Relaxed structures from a DFT study of these cases:
- an O vacancy with added H near the interface of Al-doped HfO2/SiO2 on Si(001)
- an O vacancy near the interface of Al-doped HfO2/SiO2 on Si(001)

They can include metastable forms and reference structures, such as a clean host or a free molecule. Learned potentials proposed many of the starting structures, and made any amorphous part.

A periodic cell (Al4H5Hf30O129Si122, charge +1), relaxed in r2SCAN:
290
Lattice="10.8885 0 0 0 10.8885 0 1.0586 -0.7859 38.2747" pbc="T T T"
O 2.994 2.791 0.121
Si 9.412 9.189 0.292
Si 1.967 1.554 0.401
Si 9.969 4.252 0.461
Si 1.234 6.502 0.526
Si 7.266 6.92 0.548
Si 6.474 0.769 0.565
Si 4.112 3.848 0.647
Si 4.828 9.936 0.635
Si 0.241 2.614 1.668
Si 0.118 8.134 1.74
Si 8.335 10.778 1.692
Si 3.008 -0.037 1.78
Si 5.656 2.59 1.842
Si 2.889 5.429 1.831
Si 8.427 5.368 1.837
Si 5.703 8.125 1.819
Si 9.734 1.276 3.028
Si 1.555 3.984 3.143
Si 7.037 3.994 3.132
Si 4.29 6.783 3.138
Si 1.57 9.475 3.053
Si 4.278 1.304 3.247
Si 9.731 6.769 3.202
Si 7.073 9.436 3.204
Si 0.216 -0.054 4.43
Si 5.677 -0.075 4.531
Si 8.413 2.642 4.463
Si 0.22 5.375 4.502
Si 5.663 5.387 4.468
Si 2.919 8.138 4.476
Si 2.915 2.677 4.55
Si 8.39 8.095 4.579
Si 7.043 1.31 5.849
Si 1.588 6.75 5.841
Si 1.548 1.294 5.862
Si 4.309 4.045 5.853
Si 9.739 4.019 5.857
Si 7.002 6.73 5.887
Si 4.284 9.469 5.873
Si 9.774 9.485 5.851
Si 2.926 -0.05 7.229
Si 8.402 -0.048 7.197
Si 0.209 2.667 7.226
Si 5.671 2.676 7.2
Si 2.959 5.41 7.201
Si 8.38 5.375 7.234
Si 0.225 8.108 7.203
Si 5.642 8.106 7.234
Si 4.309 1.325 8.575
Si 9.735 1.301 8.579
Si 1.6 4.048 8.551
Si 7.012 4.021 8.589
Si 4.291 6.747 8.598
Si 9.748 6.764 8.584
Si 1.56 9.463 8.577
Si 7.03 9.494 8.555
Si 11.081 -0.069 9.934
Si 5.689 -0.029 9.932
Si 8.369 2.648 9.931
Si 2.946 2.695 9.928
Si 5.66 5.391 9.948
Si 11.147 5.407 9.923
Si 2.92 8.114 9.93
Si 8.375 8.144 9.931
Si 1.569 1.307 11.244
Si 9.772 4.01 11.216
Si 4.298 9.484 11.236
Si 4.306 4.037 11.323
Si 1.59 6.773 11.335
Si 7.009 6.789 11.283
Si 9.707 9.5 11.34
Si 7.038 1.315 11.352
Si 8.453 5.414 12.525
Si 2.968 -0.021 12.572
Si 11.073 2.625 12.603
Si 5.599 8.142 12.642
Si 5.678 2.692 12.698
Si 2.977 5.419 12.694
Si 11.089 8.146 12.675
Si 8.363 -0.044 12.773
Si 1.567 3.999 13.905
Si 7.082 4.144 13.928
Si 1.598 9.543 13.949
Si 4.3 1.297 14.013
Si 9.731 6.751 13.995
Si 9.747 1.336 14.128
Si 4.312 6.772 14.125
Si 6.923 9.475 14.076
Si 10.917 5.13 15.228
Si 6.265 5.936 15.204
Si 7.912 7.666 15.158
Si 0.592 0.252 15.343
Si 2.746 2.51 15.256
Si 8.608 3.05 15.309
Si 3.044 8.358 15.345
Si 5.275 10.56 15.421
O 1.651 1.407 15.808
O 9.779 4.097 15.79
O 4.167 9.428 15.864
H 3.365 3.164 16.436
O 0.851 5.624 16.562
H 8.232 7.993 16.566
O 7.83 2.654 16.699
O 2.227 7.859 16.691
O 5.697 0.329 16.85
O 6.224 5.472 16.794
O 11.135 10.413 16.78
Si 1.161 6.924 17.448
O 10.651 7.62 17.83
O 9.766 1.434 17.908
Si 8.325 2.114 18.135
O 4.029 5.156 18.098
Si 10.502 0.034 18.164
Si 5.595 5.582 18.247
Si 5.993 0.13 18.426
O 7.264 1.083 18.736
O 6.411 9.488 18.714
O 9.451 9.796 18.662
O 1.831 6.415 18.865
O 5.613 7.053 18.902
Si 9.655 8.217 18.947
O 8.183 7.56 18.969
Si 2.853 5.235 19.156
O 8.511 3.262 19.265
O 6.276 4.578 19.303
O 0.668 0.242 19.398
O 4.802 0.551 19.431
Si 6.718 8.104 19.45
O 2.167 3.785 19.513
Si 7.499 4.074 20.213
O 10.326 8.029 20.408
O 3.531 5.299 20.749
O 8.395 5.313 20.804
Si 11.147 0.556 20.933
O 9.528 0.896 20.975
Si 2.792 3.691 21.015
O 6.653 8.183 21.062
O 6.796 0.185 21.332
Hf 4.845 0.773 21.393
H 0.971 1.747 21.422
O 3.703 2.472 21.376
O 6.842 3.22 21.442
Si 8.271 0.43 21.859
O 11.484 10.205 21.925
O 1.855 7.766 22.061
O 1.903 4.238 22.23
Si 8.98 5.69 22.25
Hf 10.801 8.369 22.24
O 3.74 10.259 22.153
O 10.564 5.564 22.543
Al 7.499 8.505 22.505
O 8.761 9.839 22.538
Hf 2.954 6.318 22.574
O 8.815 7.292 22.664
O 8.091 1.337 23.218
O 8.107 4.77 23.28
O 5.238 1.534 23.417
Hf 6.759 2.942 23.418
O 4.136 7.583 23.454
Al 0.741 4.497 23.562
Hf 2.821 9.413 23.63
O 6.851 8.913 24.089
O 1.876 5.79 24.226
O 0.803 8.687 24.212
O 5.09 3.853 24.314
O 2.641 0.384 24.64
O 10.335 3.758 24.556
Hf 8.522 -0.283 24.675
O 10.287 0.597 24.656
O 1.99 3.244 24.686
Hf 3.815 2.16 24.81
Hf 8.693 5.062 25.26
O 6.897 6.142 25.292
Hf 5.504 7.875 25.262
O 7.479 3.373 25.38
O 3.889 9.221 25.39
Hf 11.183 2.103 25.466
O 10.188 6.262 25.709
O 7.552 0.803 25.876
O 4.256 6.206 25.897
Hf 10.999 8.106 26.022
O 9.275 9.27 26.007
Hf 5.679 4.694 26.15
Hf 2.442 5.129 26.07
O 4.433 1.229 26.479
O 3.835 3.708 26.623
Hf 2.952 -0.263 26.735
O 1.607 1.438 26.834
O 1.503 6.727 27.009
O 6.245 8.454 27.019
O 0.925 4.207 27.116
O 1.405 9.279 27.119
Hf 8.041 2.198 27.199
O 10.056 2.184 27.18
O 8.653 4.608 27.334
O 6.226 3.199 27.585
O 9.947 7.606 27.833
O 6.078 5.804 27.902
Hf 10.403 5.602 28.009
Hf 8.698 9.231 28.032
O 3.807 9.053 28.207
O 7.926 0.313 28.337
Hf 4.421 2.335 28.358
Hf 0.986 2.548 28.522
O 3.046 0.732 28.627
Hf 5.592 7.638 28.747
Hf 2.019 7.926 28.663
O 3.597 6.574 29.018
O 2.761 3.363 29.106
O 10.202 9.933 29.058
Hf 7.078 4.662 29.2
O 7.616 8.21 29.337
O 7.942 2.775 29.417
O 5.402 0.881 29.491
O 10.831 4.045 29.469
O 11.626 6.548 29.598
O 5.202 3.831 29.836
O 8.896 5.712 29.766
Hf 3.827 -0.606 29.94
Hf 7.394 1.02 30.092
O 1.858 9.418 30.133
Hf 3.595 4.99 30.241
O 11.706 1.475 30.297
O 6.431 6.274 30.435
O 5.03 8.649 30.481
Al 8.065 7.055 30.75
Hf 10.929 -0.459 30.768
O 8.91 0.156 31.13
Hf 10.919 5.315 31.06
O 1.961 4.822 31.445
O 3.805 -0.085 31.817
O 6.55 0.293 31.84
O 4.028 6.133 31.813
Al 1.201 2.169 31.92
O 9.45 6.59 32.036
O 7.465 8.234 31.995
O 10.086 9.135 32.229
Hf 5.414 7.616 32.286
O 10.865 3.448 32.352
O 0.91 7.026 32.519
O 11.444 0.63 32.633
O 2.743 2.462 32.635
Si 5.136 0.006 32.692
Hf 7.957 10.003 32.768
Si 10.364 7.671 32.906
O 7.259 3.446 33.127
O 6.266 6.051 33.206
Hf 2.547 6.01 33.266
O 5.661 9.47 33.262
O 3.509 7.998 33.354
O 5.108 1.396 33.485
O 4.663 3.936 33.52
O 9.139 1.409 33.587
Si 3.925 2.49 33.719
Si 6.173 4.555 33.748
Si 10.661 0.92 34.038
Si 10.938 3.706 34.03
Si 8.273 2.718 34.197
O 1.054 4.904 34.207
O 10.092 7.952 34.496
O 11.396 2.238 34.635
O 9.402 3.846 34.55
O 7.603 -0.473 34.683
O 3.468 -0.435 34.659
Si 3.192 8.862 34.711
O 10.631 -0.373 34.976
O 3.473 5.866 35.005
O 1.607 8.622 34.956
O 3.493 2.117 35.247
O 6.599 4.581 35.288
O 7.469 2.05 35.413
Si 11 8.984 35.434
Si 7.064 0.524 35.85
Si 3.864 0.639 35.854
O 4.03 8.228 35.931
O 5.455 0.464 36.141
Si 3.908 6.652 36.334
Si 6.374 4.956 36.824
O 5.32 6.169 36.938
O 10.863 8.883 37.024
O 2.892 0.245 37.1
O 7.844 0.237 37.233
H 10.369 2.918 37.52
O 7.763 5.419 37.468
O 2.804 6.525 37.487
H 5.619 8.841 37.489
O 5.834 3.637 37.554
O 1.254 4.579 38.24
O 9.382 7.237 38.249

A periodic cell (Al4H5Hf30O129Si122, charge +1), relaxed in r2SCAN:
290
Lattice="10.8885 0 0 0 10.8885 0 1.0586 -0.7859 38.2747" pbc="T T T"
O 2.966 2.788 0.12
Si 9.389 9.187 0.287
Si 1.943 1.546 0.388
Si 9.934 4.24 0.454
Si 1.2 6.489 0.518
Si 7.247 6.918 0.545
Si 6.452 0.764 0.573
Si 4.806 9.931 0.631
Si 4.085 3.84 0.653
Si 0.205 2.596 1.656
Si 0.083 8.117 1.738
Si 8.303 10.761 1.699
Si 2.85 5.415 1.83
Si 8.393 5.354 1.835
Si 5.67 8.112 1.812
Si 2.974 10.835 1.768
Si 5.62 2.575 1.852
Si 9.699 1.26 3.026
Si 1.534 9.457 3.049
Si 1.513 3.964 3.137
Si 6.999 3.981 3.134
Si 4.252 6.769 3.133
Si 4.235 1.283 3.247
Si 9.693 6.751 3.202
Si 7.033 9.416 3.206
Si 0.171 -0.079 4.427
Si 8.368 2.619 4.462
Si 2.864 2.65 4.549
Si 0.173 5.347 4.501
Si 5.614 5.365 4.468
Si 2.874 8.114 4.475
Si 5.628 10.786 4.533
Si 8.342 8.068 4.581
Si 6.993 1.284 5.849
Si 1.538 6.722 5.84
Si 9.726 9.46 5.849
Si 1.495 1.266 5.863
Si 4.255 4.02 5.85
Si 9.689 3.991 5.859
Si 6.949 6.702 5.89
Si 4.233 9.441 5.876
Si 2.866 -0.085 7.231
Si 8.345 -0.082 7.197
Si 5.611 2.644 7.197
Si 11.037 2.631 7.229
Si 8.319 5.339 7.236
Si 2.898 5.372 7.205
Si 5.583 8.07 7.239
Si 11.055 8.075 7.2
Si 4.246 1.292 8.572
Si 9.671 1.265 8.585
Si 1.535 4.007 8.558
Si 6.947 3.984 8.592
Si 4.226 6.709 8.603
Si 9.684 6.73 8.58
Si 1.498 9.425 8.579
Si 6.971 9.459 8.557
Si 5.62 -0.067 9.926
Si 11.011 -0.116 9.938
Si 2.878 2.647 9.937
Si 8.294 2.603 9.937
Si 11.069 5.367 9.92
Si 2.85 8.07 9.937
Si 8.305 8.099 9.936
Si 5.589 5.345 9.954
Si 9.687 3.978 11.217
Si 4.235 9.444 11.232
Si 1.501 1.248 11.252
Si 4.235 3.989 11.332
Si 1.509 6.723 11.336
Si 6.929 6.747 11.29
Si 9.635 9.452 11.346
Si 6.955 1.268 11.36
Si 8.355 5.365 12.541
Si 2.9 -0.091 12.585
Si 10.994 2.584 12.58
Si 5.517 8.1 12.65
Si 5.593 2.637 12.718
Si 2.896 5.37 12.695
Si 11.007 8.086 12.682
Si 8.269 -0.106 12.773
Si 1.485 3.943 13.894
Si 4.213 1.235 14.037
Si 6.976 4.102 13.956
Si 9.634 6.702 14.006
Si 1.544 9.449 13.961
Si 9.656 1.296 14.083
Si 4.216 6.737 14.124
Si 6.837 9.412 14.106
Si 10.835 5.077 15.21
Si 6.122 5.883 15.244
Si 7.811 7.588 15.195
Si 0.499 0.191 15.251
Si 2.64 2.446 15.264
Si 8.527 2.999 15.292
Si 2.955 8.269 15.438
Si 5.182 10.494 15.453
O 1.541 1.333 15.793
O 9.701 4.038 15.767
O 4.074 9.368 15.922
H 3.237 3.099 16.458
O 0.769 5.544 16.539
H 8.148 7.922 16.6
O 10.983 10.283 16.631
O 7.775 2.611 16.701
O 5.906 5.46 16.822
O 2.209 7.706 16.81
O 5.633 0.283 16.871
Si 1.125 6.74 17.542
O 9.752 1.368 17.839
O 10.629 7.494 17.922
Si 10.414 -0.082 18.029
Si 8.329 2.073 18.113
Si 5.98 0.117 18.436
O 3.965 4.916 18.448
Si 5.461 5.522 18.351
O 9.339 9.719 18.549
O 7.287 1.026 18.726
O 6.311 9.461 18.766
O 1.694 6.084 18.925
O 5.534 7.011 18.985
O 8.127 7.529 19.041
Si 9.607 8.176 18.961
O 0.641 0.05 19.211
O 8.576 3.218 19.24
O 6.393 4.593 19.271
O 4.847 0.646 19.474
Si 2.749 5 19.492
Si 6.65 8.072 19.496
O 2.083 3.518 19.73
Si 7.603 4.095 20.176
O 10.312 8.157 20.427
Si 11.242 0.634 20.696
O 8.505 5.332 20.759
O 9.612 0.95 20.868
O 3.319 5.467 20.946
Si 1.642 2.586 20.977
O 6.616 8.207 21.11
O 6.938 0.124 21.348
Hf 5.013 0.707 21.432
O 6.939 3.261 21.42
O 3.095 1.901 21.625
Si 8.418 0.486 21.829
O 0.711 10.392 21.827
O 1.971 7.987 22.139
O 1.042 3.396 22.203
Si 9.027 5.828 22.193
Hf 10.89 8.558 22.216
O 3.953 10.204 22.192
H 2.76 1.351 22.357
O 10.631 5.799 22.449
Al 7.54 8.63 22.488
O 8.912 9.914 22.544
Hf 3.107 6.511 22.563
O 8.815 7.399 22.634
O 8.203 1.418 23.161
O 8.214 4.862 23.248
O 5.318 1.66 23.295
Hf 6.894 3.036 23.397
Al 11.51 4.574 23.37
O 4.31 7.734 23.493
Hf 2.94 9.463 23.682
O 1.996 5.624 23.986
O 6.942 9.054 24.096
O 0.872 8.828 24.229
O 5.224 3.892 24.339
O 2.802 0.463 24.586
O 10.414 3.893 24.588
Hf 8.635 -0.182 24.667
O 10.381 0.728 24.651
Hf 3.964 2.229 24.847
O 2.192 3.228 24.786
Hf 8.774 5.178 25.248
O 6.968 6.247 25.28
Hf 5.622 7.965 25.265
O 7.597 3.467 25.367
Hf 11.291 2.232 25.46
O 3.974 9.28 25.453
O 10.291 6.373 25.599
O 7.618 0.904 25.832
O 4.316 6.253 25.838
Hf 2.517 5.117 25.966
Hf 11.064 8.191 26.016
O 9.355 9.371 26.005
Hf 5.764 4.782 26.155
O 4.527 1.279 26.518
O 3.942 3.791 26.651
Hf 3.029 -0.2 26.764
O 1.645 1.426 26.839
O 1.571 6.744 26.96
O 6.376 8.535 27.046
O 1.025 4.224 27.068
O 1.5 9.315 27.127
Hf 8.131 2.268 27.181
O 10.138 2.262 27.176
O 8.759 4.713 27.313
O 6.322 3.273 27.577
O 9.982 7.632 27.786
O 6.17 5.881 27.9
Hf 10.528 5.646 27.98
Hf 8.733 9.263 28.016
O 3.897 9.113 28.211
O 7.996 0.368 28.311
Hf 4.516 2.399 28.379
Hf 1.075 2.568 28.518
O 3.111 0.799 28.646
Hf 2.112 7.954 28.634
Hf 5.681 7.704 28.764
O 3.688 6.626 29.01
O 10.25 9.945 29.048
O 2.836 3.407 29.108
Hf 7.167 4.722 29.195
O 8.019 2.826 29.41
O 10.925 4.098 29.435
O 7.691 8.258 29.369
O 5.475 0.931 29.496
O 11.699 6.601 29.57
O 5.28 3.89 29.828
O 8.977 5.75 29.781
Hf 3.882 -0.562 29.947
Hf 7.468 1.065 30.078
O 1.927 9.449 30.111
Hf 3.662 5.041 30.231
O 0.862 1.502 30.285
O 6.504 6.316 30.439
O 5.096 8.698 30.494
Hf 10.979 -0.441 30.753
Al 8.135 7.092 30.77
Hf 10.978 5.359 31.042
O 8.968 0.185 31.118
O 2.021 4.867 31.428
O 3.86 -0.044 31.82
O 6.611 0.343 31.837
O 4.083 6.184 31.803
Al 1.231 2.195 31.91
O 9.511 6.619 32.043
O 7.524 8.263 32.02
O 10.139 9.165 32.219
O 10.901 3.487 32.324
Hf 5.47 7.656 32.3
O 0.97 7.071 32.506
O 11.475 0.658 32.624
O 2.773 2.482 32.622
Si 5.195 0.052 32.688
Hf 8.005 10.045 32.773
Si 10.421 7.707 32.904
O 7.277 3.47 33.136
O 6.301 6.078 33.219
Hf 2.598 6.039 33.254
O 5.718 9.516 33.257
O 3.561 8.024 33.371
O 5.15 1.44 33.483
O 4.674 3.972 33.495
O 9.169 1.437 33.576
Si 3.951 2.518 33.709
Si 6.189 4.579 33.749
Si 10.694 0.951 34.029
Si 10.966 3.744 34.004
Si 8.302 2.745 34.196
O 1.08 4.945 34.177
O 9.431 3.88 34.528
O 10.131 7.987 34.489
O 11.426 2.277 34.611
O 3.521 -0.417 34.656
O 7.64 -0.436 34.688
Si 3.224 8.885 34.725
O 10.662 -0.336 34.977
O 3.492 5.881 35.005
O 1.635 8.666 34.96
O 3.515 2.141 35.235
O 6.574 4.584 35.298
O 7.521 2.078 35.427
Si 11.026 9.018 35.439
Si 7.094 0.555 35.858
Si 3.89 0.666 35.85
O 4.033 8.235 35.957
O 5.483 0.506 36.142
Si 3.901 6.656 36.349
Si 6.355 4.949 36.837
O 5.302 6.163 36.967
O 10.862 8.896 37.025
O 2.899 0.254 37.077
O 7.852 0.249 37.249
H 10.332 2.909 37.511
O 7.75 5.41 37.466
O 2.777 6.513 37.48
H 5.611 8.845 37.481
O 5.82 3.628 37.564
O 1.219 4.566 38.231
O 9.358 7.236 38.236

A periodic cell (Al4H5Hf30O129Si122, charge +1), relaxed in r2SCAN:
290
Lattice="10.8885 0 0 0 10.8885 0 1.0586 -0.7859 38.2747" pbc="T T T"
O 2.988 2.766 0.113
Si 9.399 9.159 0.288
Si 1.958 1.529 0.378
Si 6.454 0.735 0.538
Si 9.96 4.215 0.451
Si 1.217 6.472 0.523
Si 7.248 6.889 0.52
Si 4.813 9.898 0.622
Si 4.101 3.821 0.653
Si 0.23 2.576 1.661
Si 0.098 8.096 1.742
Si 8.312 10.744 1.682
Si 5.642 2.547 1.837
Si 8.404 5.328 1.815
Si 2.87 5.396 1.834
Si 5.689 8.087 1.809
Si 2.99 10.814 1.761
Si 9.721 1.233 3.021
Si 1.558 9.433 3.049
Si 1.539 3.943 3.144
Si 7.026 3.949 3.125
Si 4.279 6.743 3.138
Si 4.261 1.257 3.24
Si 9.707 6.722 3.195
Si 7.057 9.395 3.2
Si 0.201 10.787 4.427
Si 2.899 2.628 4.549
Si 8.399 2.595 4.463
Si 0.197 5.328 4.503
Si 5.649 5.336 4.466
Si 2.904 8.093 4.479
Si 5.657 10.765 4.533
Si 8.371 8.047 4.579
Si 1.57 6.7 5.846
Si 1.534 1.242 5.864
Si 7.029 1.258 5.854
Si 4.298 3.992 5.855
Si 9.724 3.966 5.864
Si 6.986 6.675 5.891
Si 4.269 9.418 5.882
Si 9.764 9.433 5.851
Si 2.908 -0.104 7.24
Si 8.389 -0.107 7.202
Si 5.656 2.62 7.21
Si 11.082 2.609 7.232
Si 8.36 5.317 7.245
Si 2.943 5.351 7.205
Si 5.625 8.045 7.242
Si 0.209 8.058 7.214
Si 9.722 1.239 8.588
Si 4.296 1.264 8.588
Si 1.591 3.981 8.56
Si 6.996 3.96 8.609
Si 4.271 6.685 8.61
Si 9.73 6.707 8.592
Si 1.546 9.409 8.598
Si 7.023 9.425 8.561
Si 5.679 -0.105 9.935
Si 8.354 2.575 9.948
Si 11.135 5.348 9.919
Si 11.062 -0.126 9.961
Si 2.933 2.629 9.952
Si 5.637 5.329 9.968
Si 2.907 8.053 9.952
Si 8.354 8.075 9.957
Si 9.767 3.951 11.212
Si 1.563 1.235 11.28
Si 1.566 6.707 11.347
Si 6.981 6.719 11.318
Si 4.308 9.408 11.26
Si 7.024 1.222 11.365
Si 4.29 3.973 11.352
Si 9.687 9.434 11.366
Si 8.435 5.327 12.53
Si 2.974 -0.113 12.597
Si 11.069 2.59 12.614
Si 5.666 2.598 12.703
Si 2.958 5.371 12.717
Si 5.582 8.07 12.71
Si 11.063 8.07 12.697
Si 8.328 -0.138 12.816
Si 1.549 3.972 13.94
Si 7.086 4.025 13.924
Si 4.296 1.219 14.041
Si 9.674 6.683 14.004
Si 1.623 9.421 13.969
Si 9.734 1.28 14.101
Si 4.277 6.7 14.189
Si 6.899 9.381 14.185
Si 0.614 0.207 15.229
Si 6.203 5.753 15.218
Si 7.852 7.514 15.247
Si 2.75 2.472 15.255
Si 10.875 5.105 15.251
Si 8.614 2.958 15.351
Si 3.009 8.259 15.494
Si 5.236 10.498 15.51
O 1.645 1.358 15.763
O 9.764 4.035 15.788
O 4.118 9.375 15.963
H 3.355 3.102 16.454
O 0.695 5.654 16.61
O 11.152 10.34 16.642
O 6.076 5.05 16.71
H 8.235 7.777 16.662
O 7.942 2.542 16.794
O 5.649 0.319 16.93
O 2.231 7.741 16.868
Si 1.168 6.781 17.641
Si 10.602 -0.031 18.04
O 9.993 1.452 17.997
Si 8.476 1.991 18.211
O 3.99 5.043 18.25
Si 5.577 5.304 18.206
O 10.739 7.554 18.21
O 9.425 9.806 18.421
Si 6.104 0.062 18.46
O 5.893 6.822 18.61
O 7.516 0.805 18.699
O 6.304 9.367 18.678
O 1.76 6.078 18.976
Si 9.671 8.364 19.073
O 0.819 -0.16 19.265
O 6.214 4.269 19.272
O 8.258 7.683 19.341
O 8.499 3.051 19.44
Si 6.632 7.982 19.428
Si 2.983 5.161 19.495
O 5.126 0.691 19.598
O 2.526 3.655 19.952
Si 7.394 3.876 20.284
O 10.393 8.772 20.566
Si 11.091 10.338 20.701
O 8.164 5.223 20.779
O 3.657 5.839 20.806
O 9.767 0.424 20.873
O 6.181 7.996 20.965
H 1.124 2.126 21.412
Si 2.235 3.086 21.437
Hf 5.083 0.922 21.543
O 7.133 -0.397 21.575
O 6.766 3.061 21.569
Si 8.596 0.201 21.944
O 1.05 10.148 22.025
O 3.554 2.345 22.122
Si 8.721 5.903 22.113
O 3.987 10.374 22.115
O 10.385 5.951 22.218
O 8.49 7.522 22.249
O 1.666 7.69 22.18
Al 7.073 8.71 22.252
O 1.778 4.382 22.355
Hf 3.002 6.394 22.57
Hf 10.625 8.173 22.708
O 8.43 1.43 22.98
O 9.209 9.899 22.974
O 8.14 5.019 23.343
Al 11.397 5.071 23.418
O 4.051 7.807 23.425
Hf 2.762 9.544 23.416
O 5.642 1.438 23.493
Hf 7.047 2.911 23.639
O 6.592 8.903 23.9
O 1.802 5.978 24.282
O 0.848 8.994 24.291
Hf 3.905 2.127 24.444
O 5.238 3.779 24.397
O 2.673 0.493 24.496
O 10.703 1.181 24.528
O 10.007 7.117 24.481
Hf 9.111 0.187 24.702
O 10.429 4.308 24.67
O 2.332 3.422 24.924
Hf 5.405 8.084 25.188
O 6.848 6.416 25.348
O 7.588 3.865 25.434
Hf 8.692 5.682 25.351
O 3.827 9.39 25.352
O 7.799 1.413 25.481
Hf 11.394 2.666 25.561
O 4.246 6.333 25.766
Hf 10.981 8.233 25.968
Hf 5.695 4.827 26.139
Hf 2.503 5.242 26.073
O 9.472 9.644 26.079
O 4.341 1.474 26.337
Hf 2.909 -0.104 26.583
O 1.571 1.507 26.817
O 3.926 4.117 27.003
O 1.241 6.747 27.006
O 9.484 7.151 27.05
O 6.373 8.62 27.046
Hf 8.175 2.596 27.083
O 0.968 4.235 27.135
O 1.446 9.339 27.1
O 10.139 2.291 27.23
O 8.815 4.664 27.304
O 6.267 3.294 27.556
O 6.162 5.889 27.915
Hf 8.443 9.197 27.854
O 7.939 0.257 28.141
Hf 10.492 5.574 28.117
O 3.846 9.038 28.165
Hf 4.415 2.443 28.254
O 3.055 0.787 28.536
Hf 1.022 2.479 28.571
Hf 2.02 8.01 28.619
Hf 5.591 7.7 28.712
O 3.537 6.585 28.949
O 10.094 9.417 29.017
O 2.747 3.314 29.212
O 5.426 0.893 29.342
O 7.974 2.804 29.337
Hf 7.03 4.695 29.254
O 7.595 8.168 29.33
O 10.895 4.046 29.515
O 11.505 6.665 29.586
Hf 3.858 -0.553 29.822
O 5.207 3.867 29.833
O 8.907 5.711 29.795
Hf 7.401 1.009 29.892
O 1.866 9.447 30.054
O 11.624 1.338 30.234
Hf 3.577 5.017 30.193
O 5.039 8.683 30.443
O 6.423 6.277 30.49
Hf 10.814 -0.614 30.643
Al 8.066 7.06 30.758
O 8.891 0.101 30.949
Hf 10.906 5.322 31.112
O 1.951 4.91 31.411
O 3.806 -0.014 31.694
O 6.562 0.388 31.719
O 4.013 6.173 31.762
Al 1.153 2.043 31.862
O 7.457 8.242 31.986
O 9.42 6.569 32.081
O 10.021 9.122 32.218
O 10.863 3.389 32.262
Hf 5.41 7.632 32.252
O 11.774 7.065 32.51
Si 5.141 0.082 32.558
O 11.387 0.525 32.569
O 2.677 2.439 32.58
Hf 7.902 10.046 32.701
Si 10.326 7.672 32.923
O 7.201 3.45 33.094
O 5.666 9.552 33.139
Hf 2.539 6.04 33.227
O 6.206 6.068 33.233
O 3.518 8.016 33.34
O 5.076 1.431 33.411
O 9.092 1.367 33.486
O 4.591 3.955 33.465
Si 3.869 2.495 33.658
Si 6.114 4.554 33.729
Si 10.925 3.658 33.939
Si 10.615 0.862 33.967
Si 8.239 2.693 34.121
O 1.016 4.882 34.094
O 9.386 3.808 34.447
O 11.362 2.186 34.542
O 10.076 7.942 34.51
O 7.579 -0.487 34.633
O 3.453 -0.434 34.626
Si 3.174 8.869 34.698
O 1.587 8.635 34.934
O 10.584 -0.384 34.966
O 3.406 5.872 34.991
O 3.462 2.117 35.192
O 6.527 4.528 35.273
O 7.482 2.025 35.365
Si 10.982 8.983 35.435
Si 7.05 0.508 35.81
Si 3.846 0.645 35.812
O 3.998 8.223 35.923
O 5.44 0.478 36.09
Si 3.868 6.644 36.321
Si 6.34 4.936 36.807
O 5.28 6.145 36.908
O 10.86 8.873 37.025
O 2.884 0.248 37.067
O 7.813 0.209 37.201
O 7.736 5.42 37.424
H 10.371 2.877 37.504
O 2.779 6.51 37.488
H 5.606 8.803 37.475
O 5.831 3.624 37.57
O 1.246 4.543 38.232
O 9.375 7.203 38.233
